Calculated properties

r2SCAN+U gives a (1 1 1)-oriented surface of Mo2O3 (molybdenum oxide) in Ia-3 a surface energy of 1.23 J/m2.
r2SCAN meta-GGA gives a (1 4 0)-oriented surface of Bi2MoO6 (bismuth molybdenum oxide) in Aea2 (remark: perhaps lowered by a distortion) a surface energy of 0.53 J/m2.
GGA-PBEsol gives the (20-21) surface of RuPt in P-6m2 a surface energy of 2.43 J/m2.
r2SCAN+rVV10 gives a (11-23)-oriented surface of TiSnCl6 (titanium tin chloride) in R-3 a surface energy of 0.24 J/m2.